Calculated properties

GaN(0001) with 0.75 ML NH2 and 0.25 ML NH3 on the top-layer Ga atoms, band of the less bonded N-H stretch of hydrogen-bonded NH2 bonded to Ga (3 modes per cell), 1.0 nm² supercell
functional: r²SCAN+rVV10
remark: not checked against measurements; the slab has an unscreened polarization field
infrared intensity (per cell, field normal to the surface): 0.0 km/mol

initially bare Si0.5Ge0.5(100), with buckled dimers (p(2×2)), after adsorbing 6.5 Br per nm², reaction HBr(g) → Br(surface) + 1/2 H2(g), surface unit cell of 1.23 nm²
functional: rev-vdW-DF2//r²SCAN+rVV10
remark: r2SCAN+rVV10 missed its lab check on metals; one random arrangement of the alloy
mean reaction energy (from zero up to this coverage): -1.50 eV

gaseous Pt(CH3)2(CO)2
functional: ωB97X-D3(BJ)
dipole moment: 1.46 D

the aqueous cleavage of the Si-O bond of SiF3-OSi(OH)F2 (a cluster model of SiO2) by F⁻, 3 further explicit waters, etchant at 1 mol/L, associative path
functional: ωB97M-V/SMD//B3LYP-D4
remark: this method missed its lab check
Gibbs energy barrier at 25 °C (largest rise from the reactants or any minimum reached first): 38.9 kJ/mol
log10 of the Eyring rate per bond in s⁻¹ (25 °C, 1 mol/L of etchant): 6.0

amorphous SiO2 surface model (OH coverage = 4.1 nm⁻²), band of the Si-O stretch of OH bonded to Si (mixed with the bend of OH bonded to Si; the higher in wavenumber of 2 such; one mode per cell) at the reacting site before the step O-H* + O-SiH3* → (O)2SiH2* + H2 (earlier: SiH3(NiPr2) binds at O-H and loses NiPr2 as HNiPr2), 1.5 nm² supercell
functional: GGA-PBEsol
remark: not checked against measurements; one small patch, and a learned potential made the glass
infrared intensity (per cell, field normal to the surface): 130 km/mol

bare Ru(0001) slab, surface Ru atom (bonded to 9 Ru, and to Cl of the adsorbate; level with the adsorbate-free surface's top heavy atom; one of 2 alike) beside intact adsorbed Si2Cl6, 0.99 nm⁻² coverage
functional: r²SCAN ΔSCF on r²SCAN+rVV10 geometries
remark: its lab check passed, but had no case like this; at best metastable, as a reacted form is lower
core-level Ru 3d5/2 binding energy (from the Fermi level, calibrated to one measured line): 279.69 eV
core-level Ru 3d5/2 binding-energy shift (relative to the substrate's own line): -0.31 eV
initial-state part of the Ru 3d5/2 shift (relative to the substrate's own line): -0.25 eV
final-state (screening) part of the Ru 3d5/2 shift (relative to the substrate's own line): -0.06 eV

amorphous In-Zn oxide (In:Zn = 1:3), H atom (neighbours Zn at 1.68 Å (which has 4 O), Zn at 2.00 Å (5 O), Zn at 2.24 Å (4 O); nearest O at 2.14 and 2.21 Å) with the most spin in its sphere at interstitial H (charge 0; as H on metal; nearest metals Zn at 1.7 Å, Zn at 2.0 Å, Zn at 2.2 Å, Zn at 2.7 Å and Zn at 2.8 Å)
functional: r²SCAN
remark: a learned potential made the glass; the structure isn't a minimum in HSE06; this form is never the stable one in HSE06
net s spin on the atom (in its PAW sphere): 0.206 electrons

the reaction Mo((CH3)3CN)2Cl2* + B* → Mo((CH3)3CN)2Cl* + BCl* on Mo(110)
functional: harmonic transition-state theory on optB88-vdW//rev-vdW-DF2
remark: the same calculation in rev-vdW-DF2 missed its lab check on barriers; the barrier may be far too high, as the path may not begin at the reactant's lowest pose
log10 of the forward rate constant in s⁻¹ (200 °C, per site at unit coverages): 0.2
log10 of the forward rate constant in s⁻¹ (300 °C, per site at unit coverages): 2.3
log10 of the forward rate constant in s⁻¹ (400 °C, per site at unit coverages): 3.9
log10 of the backward rate constant in s⁻¹ (300 °C, per site at unit coverages): 6.3

isolated slab with 6 metal-atom layers built from bulk P42/nmc ZrO2 in the (001) orientation, ε∥ = -1.5% (biaxial), both faces clean, (hkl) in the 3.6 × 3.6 × 5.2 Å setting
functional: HSE06 on r²SCAN+rVV10 geometries
remark: not checked against measurements; the k-mesh can miss a band edge
electron affinity (from the bulk band edge, mean of both faces): 3.05 eV

the gas-phase ion-pair formation e⁻ + InCpCl2 → InCpCl⁺ (rearranged) + Cl⁻ + e⁻
functional: r²SCAN-D4//ωB97X-D3(BJ)
remark: not checked against measurements
thermochemical threshold energy at 0 K: 7.14 eV

single Mo atom on free-standing ML 1H-MoSe2 with a pair of nearest-neighbour vacant Se columns
functional: HSE06+rVV10 on r²SCAN+rVV10 geometries
remark: the same calculation in r2SCAN+rVV10 missed its lab check
binding energy (at its deepest site, against the free atom, positive if bound): 4.81 eV
energy relative to the free atom (at the transition state for passing through): -3.75 eV
energy relative to an adatom on the pristine sheet (at its deepest site): -3.79 eV
energy relative to an adatom on the pristine sheet (at the transition state for passing through): -2.74 eV

the reaction Ir(MeCp)(cod)* → Ir(cod)* + (MeCp)* on Ir(211), cod: 1,5-cyclooctadiene
functional: RPBE//rev-vdW-DF2
remark: this method puts whole depositions too far uphill
reaction energy (each species adsorbed separately): -2.12 eV

amorphous Ga-Zn oxide (Ga:Zn = 1:5), Zn atom (bonded to 4 O; 3.91 Å from the defect) at an O vacancy holding two H (charge +2; as one H on metal and a hydroxyl; the missing O was bonded to 4 Zn; nearest metals Zn at 2.1 Å, Zn at 2.2 Å, Zn at 2.3 Å, Zn at 2.8 Å and Zn at 3.7 Å)
functional: r²SCAN
remark: such values missed their lab check; a learned potential made the glass
quadrupole coupling C_Q of ⁶⁷Zn: 20.5 MHz
field-gradient asymmetry η: 0.61

one N atom replacing one O atom in amorphous In-Zn oxide (In:Zn atomic ratio 1:2), O site originally coordinated by two Zn (1.95, 2.03 Å) and two In (2.12, 2.51 Å), Fermi level at the CBM, relative to ½N2 and ½O2
functional: HSE
remark: a learned potential made the glass; not checked against measurements, and a related check on crystals missed; one site in one model
formation energy (charge -1): 4.25 eV

*CH3NHC → *CH3NC + *H over Ni(111)
functional: RPBE//rev-vdW-DF2
activation barrier from the adsorbed reactant: 1.47 eV

B3 aluminum phosphide, As at the Al position (As_{Al}), 1 × 10²⁰ neutral defects per cubic centimeter
functional: r²SCAN + T-matrix and Boltzmann transport
remark: this method missed its lab check
reduction of the lattice thermal conductivity at 300 K: 65 %
added thermal resistivity at 300 K: 17 m K/kW